formula  space group  functional  remark  ΔH_mix relative to Ba2BiSbO6 (C2/m) and Sr2BiSbO6 (C2/m) [meV atom⁻¹]
BaSrBiSbO6  Cm  DFT (PBEsol)  doubtful: the cell and its end members may not have kept one structure  6.163